Simulation summary

compound  symmetry  case  theory  result
intermetallic Zr2IrCu  Pmc2_1, #26  -  r2SCAN  principal component of the electric field gradient at the iridium site 24.9 ×10²¹ V/m²; electric field gradient asymmetry η at the iridium nucleus 0.17; abs(CQ) for Ir 491 MHz; highest-frequency Ir NQR line 247 MHz
intermetallic Ba3Pt2Sn4  C2/m, #12  -  r2SCAN  principal component of the electric field gradient at the platinum site 11.6 ×10²¹ V/m²; electric field gradient asymmetry η at the platinum nucleus 0.14
intermetallic EuAu2  Imma, #74  -  r2SCAN  principal component of the electric field gradient at the gold site 20.5 ×10²¹ V/m²; electric field gradient asymmetry η at the gold nucleus 0.15
intermetallic ScCoGa  P6_3/mmc, #194  -  r²SCAN+SOC  magnetocrystalline anisotropy energy per unit volume 0.29 MJ/m³; magnetocrystalline anisotropy energy 0.085 meV per magnetic atom
Y3CuGeSe7  P6_3, #173  -  r²SCAN+SOC  intrinsic conductivity normalised by the relaxation time τ at 600 K 6.1e-06 ×10¹⁸ per Ω m s
Ti4AuSiN2  P-6m2, #187  197Au Mössbauer resonance  r2SCAN  Au quadrupole splitting -3.32 mm/s; principal component of the electric field gradient at the gold site -31.3 ×10²¹ V/m²; electric field gradient asymmetry η at the gold nucleus 0.00
I-43d Bi4Ge3O12(100) on I-42m Zr3GeO8(001)  -  -  r²SCAN+rVV10  ideal work of separation (W_sep) 1.12 J m⁻²; interface dipole Δ -1.08 eV
copper hafnium selenide (Cu2HfSe3)  C2/m, #12  Cu_Hf  DD-RSH-CAM  trap level Et − Ev (2-/-) 0.62 eV; trap depth Ec − Et (2-/-) 0.85 eV; trap level Et − Ev (3-/2-) 1.39 eV; trap depth Ec − Et (3-/2-) 0.07 eV